Computed values

transition-state theory on ωB97M-V//r2SCAN+rVV10 gives the reaction Ru(tmm)(CO)3 → Ru(tmm)(CO)2* + CO (Ru(tmm)(CO)3 = tricarbonyl(trimethylenemethane)ruthenium) at a full inhibitor layer of butyltrihydroxysilane (bound by Si(nBu)(OH)3 + NH2* → SiC4H11O3* + NH3; 3.4 per nm²), less one molecule per cell, on a-Si₃N₄ slab terminated by NH₂ (4.3 nm⁻²) and NH (4.3 nm⁻²) (lateral cell area 1.16 nm², under 10 Pa of gas) (remark: not checked against measurements; its edge-sharing tetrahedra may be unusually reactive; one patch of a glass that a learned potential made; the reference layer relaxed to a lower form; the slab has a lower form; with estimated vibrations) a log10 of the first-order rate constant for reaction of the adsorbed species, in s⁻¹, at 250 °C of -5.6.